Computed values

Compound & Symmetry & System & Method & Remark & E_vac − EF [eV] & lab value \\
\hline
NbS2 & - & neutral S vacancy in a sheet, 36-atom cell & PBE & - & 5.86 & - \\
LiBaGaP2 & I-4m2 & (100) surface, 6.0 Å film & PBE+D3 & - & 3.91 & - \\
LiIn & Pm-3m & (110) surface, 9.4 Å film & r2SCAN & - & 3.46 & - \\
α-BiLi & - & (110) face, 14.2 Å thick layer & r2SCAN+D3(BJ) & - & 3.81 & - \\
TiN & - & (001) face, 4.2 Å thick layer & PBE & - & 2.64 & TiN (Fm-3m): work function = 3.75 eV \\
NiAuSn8 & C222 & (010) surface, 5.7 Å film & LDA & doubtful: the k-mesh, or the interpolation on it, may be too coarse & 4.40 & - \\
Nb₂AsP & Imm2 & (010) face, 5.1 Å thick layer & PW91 & - & 4.43 & - \\
CuSr₂O₂I₂ & I4/mmm & nanosheet, 3-layer & LDA & - & 6.27 & - \\
Ti2SiGe & Cmmm & (010) surface, 8.6 Å film & vdW-DF-C09 & - & 3.52 & - \\
Fe₄Mn₃ & R3̄m & (0001) face, 11.2 Å thick layer & PBEsol & doubtful & 4.09 & - \\
Al₂YN₃ & P2₁/m & (100) face, 16.7 Å thick layer & PBEsol & - & 2.97 & - \\
Al₂RhRu & - & slab cut parallel to the (110) plane, around 10 Å in thickness & r2SCAN & - & 4.76 & - \\
Cu & - & (111) face, 12.6 Å thick layer & PBE & - & 4.77 & work function = 4.94 eV (fcc, single crystal, (111) face, photoemission) \\
CoLuTeSe & P3m1 & (112̄0) face, 3.7 Å thick layer & LDA & - & 4.61 & - \\
ZrN & P6₃/mmc & (101̄0) face, 11.0 Å thick layer & WC & - & 2.62 & ZrN (Fm-3m): work function = 3.9 eV \\
C54 TiGe₂ & Fddd & (100) face, 6.2 Å thick layer & r2SCAN+D3(BJ)-ATM & - & 4.10 & - \\